{"formula": "2×1-reconstructed Si(100) slab with both atoms of every dimer singly H-terminated", "case": "surface Si atom (bonded to 2 Si, and to 2 F of the adsorbate; level with the adsorbate-free surface's top heavy atom) beside reacted F2 (split into 2 × F (on Si)), adsorption density 0.85 nm⁻²", "xc": "PBEsol ΔSCF on r²SCAN+rVV10 geometries", "remark": "other products may be lower", "Si 2p3/2 core-level binding energy (CLBE, from the surface's pre-adsorption vacuum level, aligned to one measured peak) [eV]": 106.07, "silicon 2p3/2 core-electron binding energy shift (ΔCEBE) from the same level in the substrate [eV]": 2.08}